model SiOCH: methylated a-SiO2, 2.8 Si-CH3 nm⁻², 1.4 OH nm⁻², bis(ethylcyclopentadienyl)ruthenium adsorbed on a full inhibitor layer of acetic acid (bound by AcOH + OH* → C2H3O2* + H2O; 0.7 per nm²), A = 1.45 nm² per cell; HSE06-D3(BJ)//r2SCAN+rVV10 (remark: not checked against measurements; one patch of a glass that a learned potential made; the slab may have a lower form); E_ads of the molecule (negative = bound) -0.80 eV